Computed values

Re at the coincidence boundary between Mo (001) and TiN (001), interfacial solute density of one atom per 0.79 nm², 8:9 surface cells in coincidence at 45°, TiN side strained by -0.7% and -0.7%; RPBE (remark: not checked against measurements; an idealized interface, with no sites tried inside the TiN); segregation energy from a substitutional site in bulk Mo (negative if bound) (most stable site): -0.66 eV
c-[CH(SiI2)CHCHCHCH] adsorbed on MnP-structured RhSi(011) with Si termination (axis order b < a < c); rev-vdW-DF2; longest C-C bond length within the adsorbate: 1.56 Å
amorphous 4:1:1 indium-gallium-zinc oxide, In atom (bonded to 5 O; to 6 O without the defect; 3.97 Å from the defect) (the lower in coupling of 2 such) at an O vacancy (charge +2; the missing O was bonded to 2 In and 2 Ga; nearest metals Ga at 2.2 Å, In at 2.3 Å, In at 2.5 Å, Ga at 2.8 Å and Zn at 3.3 Å); r2SCAN (remark: such values missed their lab check, which had only other elements; a learned potential made the glass; includes a lasting rearrangement of the glass); quadrupole coupling C_Q of ¹¹⁵In: -239 MHz; field-gradient asymmetry η: 0.77
Langmuir–Hinshelwood step cyclo[C(C(CH2)2)CH(O)CHC(CH)CHCH](a) + O(a) → cyclo[C(C(CH2)2)CH(O)CHC(C)CHCH](a) + OH(a) over Ru(0001); harmonic transition-state theory on rev-vdW-DF2 (remark: this method missed its lab check on barriers); log10 of the forward rate constant in s⁻¹ (200 °C, per site at unit coverages): -0.9; log10 of the forward rate constant in s⁻¹ (300 °C, per site at unit coverages): 1.6; log10 of the forward rate constant in s⁻¹ (400 °C, per site at unit coverages): 3.4; log10 of the backward rate constant in s⁻¹ (300 °C, per site at unit coverages): 5.3
Si(110) with H termination away from the reaction site, reaction SiH2Cl2(g) → SiHCl2* + H* (dissociative adsorption) at two bonded surface atoms (bare Si and bare Si), slab model with a 1.25 nm² lateral cell; transition-state theory on r2SCAN+rVV10 (remark: this method missed its lab check on barriers); log10 of the rate of crossing the barrier in s⁻¹ (from the gas at 1 Torr, per free site, 400 °C): 1.4; log10 of the rate of crossing the barrier in s⁻¹ (from the gas at 1 Torr, per free site, 600 °C): 1.4; log10 of the rate of crossing the barrier in s⁻¹ (from the gas at 1 Torr, per free site, 800 °C): 1.4; log10 of the rate of crossing the barrier in s⁻¹ (from the gas at 1 Torr, per free site, 1000 °C): 1.4; log10 of the rate constant of crossing the barrier in s⁻¹ (from the adsorbed state, 400 °C): 9.7; log10 of the rate constant of crossing the barrier in s⁻¹ (from the adsorbed state, 600 °C): 10.2
the gas-phase reaction TaI5 + H2O → TaI4(OH) + HI; transition-state theory on CCSD(T)//PBE0-D3(BJ) (remark: not checked against measurements; the barrier from the reactants' complex may be much higher); log10 of the rate per molecule in s⁻¹ under 100 Pa of the co-reactant (200 °C): 0.3; log10 of the rate per molecule in s⁻¹ under 100 Pa of the co-reactant (300 °C): 0.7; log10 of the rate per molecule in s⁻¹ under 100 Pa of the co-reactant (400 °C): 1.0
B2BaRh2 (space group I4/mmm), cell and coordinates from the r²SCAN meta-GGA; r2SCAN+SOC; product ρλ of resistivity and mean free path (constant mean free path, along a): 24.2 ×10⁻¹⁶ Ω m²; product ρλ of resistivity and mean free path (constant mean free path, along c): 46.9 ×10⁻¹⁶ Ω m²; product ρλ of resistivity and mean free path (constant mean free path, from the conductivity's mean over directions): 28.8 ×10⁻¹⁶ Ω m²
titanium vacancy on the (001)-oriented surface of C49-structured TiSi2 terminated by both Si and Ti atoms, bulk-truncated surface; PBEsol (remark: not checked against measurements; a lower form of the defect may exist; may not be converged with the cell's size; this ideal face wouldn't be stable in equilibrium); effective formation energy (against the bulk, stoichiometric crystal at 300 °C): 0.83 eV
NaPd3Si2 (space group Imm2), r2SCAN-relaxed structure, c < a < b; LAK; mean Fermi velocity: 5.74 ×10⁵ m/s
am-W50Si20N30, equal spin-up and spin-down densities imposed; r2SCAN (remark: a learned potential made the glass); mean Bader charge of N: -1.60 e; mean Bader charge of Si: 0.22 e; mean Bader charge of W: 0.87 e
wurtzite AlN, Si(N); DD-RSH-CAM (remark: a further charge may be stable; this method missed its lab check); highest stable charge: 5 e; lowest stable charge: -1 e
Al3Ti (space group I4/mmm), Sn(Ti); r2SCAN; Bader charge of Sn: -0.94 e; magnetic moment of Sn: 0.0 μB; relaxation volume: 11.9 Å³; shortest Sn-Al distance: 2.81 Å
thermal ALD of TaSi2 on Si-terminated TaSi2(10-12) from TaI5, then SiH2I2, doses: 10 Pa for 2 s then 100 Pa for 10 s, with 5 s purges; a mean-field microkinetic model on RPBE//rev-vdW-DF2 (worse than guessing on published processes) (remark: this model missed its lab check; growth from the precursor alone may be false; saturation is unsure, as dense layers rebuild the surface; no growth of TaSi2; that may be false, as this functional puts deposition too far uphill; not yet steady); net Si growth per cycle (100 °C): 0.0078 atoms/nm²; net Ta growth per cycle (100 °C): 0.00 atoms/nm²
amorphous InGaZnO4, Ga atom (with a share of the trapped electrons; neighbours O at 1.85, 1.86 and 1.93 Å; nearest metal Zn at 2.55 Å; 3.03 Å from the defect) at interstitial H (charge -1; as a hydroxyl; nearest metals Zn at 2.5 Å, Zn at 2.5 Å, Ga at 2.7 Å, In at 2.9 Å and Ga at 3.0 Å); r2SCAN (remark: not checked against measurements; a learned potential made the glass; it may ionize in a larger cell; metals trap two of the electrons, and in HSE06 such forms are almost never as stable as charge +1; without the cell's charged background, about 0.2 eV higher per unit of positive charge; with the core hole its sign may differ); initial-state Ga 1s binding-energy shift (relative to its element's mean in the defect-free film): -0.48 eV; initial-state Ga 1s binding-energy shift (relative to the same atom without the defect): -0.07 eV
amorphous Ga-Zn oxide (Ga:Zn = 2:1), Ga atom (bonded to 4 O; 3.91 Å from the defect) at interstitial H (charge -1; as H on metal; nearest metals Ga at 1.6 Å, Ga at 2.1 Å, Ga at 2.9 Å, Zn at 3.1 Å and Zn at 3.2 Å); r2SCAN (remark: not checked against measurements; a learned potential made the glass; usually not the lowest form at this charge; includes a lasting rearrangement of the glass; without the cell's charged background, about 0.2 eV higher per unit of positive charge; with the core hole its sign may differ); initial-state Ga 1s binding-energy shift (relative to its element's mean in the defect-free film): 0.26 eV; initial-state Ga 1s binding-energy shift (relative to the same atom without the defect): 0.06 eV
the aqueous reaction H2O2 + GeH2(GeH3)2 → GeH(OOH)(GeH3)2 + H2, undissociated molecules at 1 mol/L in pure water, no explicit solvent; r2SCAN-D4/SMD//B3LYP-D4 (remark: checked against only a few measurements); Gibbs energy of reaction at 25 °C: 3.3 kJ/mol
amorphous 2:2:1 indium-gallium-zinc oxide, O atom (bonded to 2 In and 2 Zn at 1.92 to 2.13 Å), undefected host, quenched structure no. 1; LAK on r2SCAN geometries (remark: such values missed their lab check; a learned potential made the glass); quadrupole coupling C_Q of ¹⁷O: 1.48 MHz
amorphous Si3N4 slab terminated by NH2 (4.3 nm⁻²) and NH (4.3 nm⁻²), O atom (bonded to 2 O) of intact adsorbed O3, adsorption density 0.86 nm⁻²; HSE06 ΔSCF on r2SCAN+rVV10 geometries (remark: not checked against measurements; one small patch, and a learned potential made the glass; the surface is metastable, as it has a lower form; at best metastable, as a reacted form is lower; less sure, as electrons probably drifted into a level that the hole pulls down); core-level O 1s binding-energy shift (relative to O bonded to 2 O in gaseous O3): -9.39 eV
the reaction TaF5(g) + 5/2 [AlH(CH3)2]2(g) → Ta(s) + 1/2 Al(CH3)3(g) + 4 Al(CH3)2F(g) + 1/2 Al(CH3)F2(g) + 5/2 H2(g); optB88-vdW//rev-vdW-DF2 (remark: this method missed its lab check, putting depositions too far uphill); electronic reaction energy: 0.00 eV; reaction free energy with each gas at 1 bar (200 °C): -3.11 eV; reaction free energy with each gas at 1 bar (300 °C): -3.71 eV; reaction free energy with each gas at 1 bar (400 °C): -4.32 eV
third intermediate in the aqueous cleavage of the Ge-O bond of GeCl2(OH)-OGeH3 (a cluster model of GeO2) by water, 3 further explicit waters, in pure water, associative path; at this point: adduct; ωB97M-V/SMD//B3LYP-D4; Ge-O Wiberg bond order (bond to the leaving group): 0.46; intrinsic atomic orbital charge on the central Ge: 1.45 e; intrinsic atomic orbital charge on the leaving O: -0.78 e
the reaction SiCl3CH3* → SiCl2CH3* + Cl* on Ni/Si-terminated NiSi(111); RPBE//rev-vdW-DF2 (remark: not checked against measurements); reaction energy (each species adsorbed separately): -1.11 eV
amorphous 2:1:2 indium-gallium-zinc oxide, O atom (bonded to 1 In and 3 Zn; 3.06 Å from the defect) at an O vacancy (charge +2; the missing O was bonded to 2 In and 2 Zn; nearest metals Zn at 1.8 Å, In at 2.3 Å, Zn at 2.9 Å, In at 2.9 Å and Zn at 3.2 Å); LAK on r2SCAN geometries (remark: such values missed their lab check; a learned potential made the glass); quadrupole coupling C_Q of ¹⁷O: -2.67 MHz
an isolated pair of neutral Mg and Pb atoms, lowest electronic state found, head-on collision, by centre-of-mass energy; scalar-relativistic Hartree-Fock (remark: not checked against measurements); distance of closest approach (at 300 eV): 0.814 Å; distance of closest approach (at 1000 eV): 0.567 Å; distance of closest approach (at 3000 eV): 0.3922 Å
isolated K⁰–K⁰ atom pair, lowest potential curve found, separated-atom asymptote set to zero; scalar-relativistic r2SCAN (remark: not checked against measurements); interaction energy (0.5 Å apart): 841.9 eV; interaction energy (0.6 Å apart): 516.7 eV; interaction energy (0.7 Å apart): 338.2 eV; interaction energy (0.8 Å apart): 218.6 eV; interaction energy (0.9 Å apart): 141.7 eV; interaction energy (1 Å apart): 96.05 eV
H transfer from adsorbed HCOOH to adsorbed acac, giving Hacac* + HCOO*, on Mo(110), Hacac: acetylacetone (enol), acac: acetylacetonate; harmonic transition-state theory on rev-vdW-DF2 (remark: this method missed its lab check on barriers); log10 of the forward rate constant in s⁻¹ (200 °C, per site at unit coverages): 8.7; log10 of the forward rate constant in s⁻¹ (300 °C, per site at unit coverages): 9.3; log10 of the forward rate constant in s⁻¹ (400 °C, per site at unit coverages): 9.7; log10 of the backward rate constant in s⁻¹ (300 °C, per site at unit coverages): 10.5
aqueous-phase scission of the silicon–germanium bond in SiH2(GeH3)-GeH3 (a molecular model for SiGe) by NH3, extra explicit H2O: 3, etchant: 1 mol/L, pathway: direct, no adduct; ωB97M-V/SMD//B3LYP-D4 (remark: this method missed its lab check; ωB97M-V's barriers for Ge and SiGe are far above those from measured etch rates); Gibbs energy barrier at 25 °C (largest rise from the reactants or any minimum reached first): 124.9 kJ/mol; log10 of the Eyring rate per bond in s⁻¹ (25 °C, 1 mol/L of etchant): -9.1; log10 of the second-order Eyring rate constant per bond in L mol⁻¹ s⁻¹ (25 °C, dilute limit): -9.1
rhombohedral Sb2Te3 (space group R-3m), interstitial H; DD-RSH-CAM (remark: an unsure finite-size correction; a lower state may be missing; spin-orbit coupling matters here, and is left out; a charge may not be stable; this method missed its lab check); transition level above valence band (+1/-1): 0.05 eV; transition level below conduction band (+1/-1): 0.23 eV
CF2 on the (0001) face of low-quartz SiO2 bearing 9.7 geminal silanol groups per nm², adsorbed as the whole molecule, 0.70 per square nanometre; r2SCAN+rVV10 (remark: at best metastable, as a reacted form is lower in r2SCAN+rVV10); deformation energy of the surface: 0.21 eV; deformation energy of the adsorbate: 0.01 eV; interaction energy of the deformed adsorbate and surface: -0.58 eV; nonlocal dispersion term of the adsorption energy: -0.11 eV; zero-point energy change on adsorption: 0.06 eV; highest harmonic wavenumber of the adsorbate: 1265 cm-1
Si3N4/GaN (polar faces), N atom (bonded to 1 H at 1.02 Å and 2 Si at 1.74 to 1.75 Å; 2.1 Å from the defect's centre; 2.0 Å into the amorphous Si3N4 from the interface at the Ga face (0001) of GaN) at an N vacancy (charge +1; 3.7 Å into the amorphous Si3N4 from the interface at the Ga face (0001) of GaN) in a stack; PBEsol ΔSCF on HSE06 geometries (remark: atoms' shifts narrowly missed their lab check; one small model of the interface; includes a wider rearrangement of the stack); core-level N 1s binding-energy shift (relative to the same atom without the defect): -0.63 eV; initial-state part of the N 1s shift (relative to the same atom without the defect): -0.77 eV; final-state (screening) part of the N 1s shift (relative to the same atom without the defect): 0.14 eV
reaction [Mn(H2O)6]²⁺ + C2H3O2⁻ ⇌ [Mn(C2H3O2)(H2O)4]⁺ + 2 H2O in aqueous solution, ligand, in any protonation state: acetate; ωB97M-V/SMD//B3LYP-D4 with no outer waters (remark: this method missed its lab check; the method's mean absolute error on like measurements is 8.1 log units); log10 of the binding constant at 25 °C: 6.7; standard Gibbs energy of reaction at 25 °C: -38.5 kJ/mol
hydroxylated monoclinic ZrO2(-111) with 4.5 bridging OH nm⁻², tetrakis(dimethylamido)zirconium adsorbed on a full inhibitor layer of acetic acid (bound by AcOH + OH* → C2H3O2* + H2O; 4.5 per nm²), less one molecule per cell,, supercell area 1.33 nm², p_gas = 10 Pa; transition-state theory on r2SCAN+rVV10 (remark: not checked against measurements; with estimated vibrations); log10 of the equilibrium fractional coverage by the intact molecule, ignoring reactions (250 °C): -7.7
bare WC(0001), ending in W, reaction Hf(NMe2)4 → Hf(NMe2)3* + NMe2* (Hf(NMe2)4 = tetrakis(dimethylamido)hafnium), 0.88 nm² cell, gas at 10 Pa; transition-state theory on rev-vdW-DF2//r2SCAN+rVV10 (remark: this method missed its lab check on sticking probabilities; crowded by its periodic images; the product can fall back, so it assumes a further step that takes 1 s; with estimated vibrations); log10 of the net rate per site in s⁻¹, ignoring competing reactions (150 °C): -7.4; log10 of the net rate per site in s⁻¹, ignoring competing reactions (250 °C): -6.0; log10 of the net rate per site in s⁻¹, ignoring competing reactions (350 °C): -5.1; log10 of the net rate per site in s⁻¹, ignoring competing reactions (450 °C): -4.5